As2 Cu15 O20 in P-1, species: H2O
functional: r²SCAN
energy released on H2O uptake: 0.68 eV per molecule
gravimetric H2O uptake in the first step: 0.60 %